First-principles data

scalar-relativistic r2SCAN predicts that an isolated system of one neutral magnesium atom and one neutral silver atom (lowest state found, E(AB) − E(A) − E(B)) (remark: not checked against measurements) has a pair potential V(r) at r = 1.8 Å of 2.252 eV, a pair potential V(r) at r = 2 Å of 0.263 eV, a pair potential V(r) at r = 2.2 Å of -0.627 eV and a pair potential V(r) at r = 2.4 Å of -0.964 eV.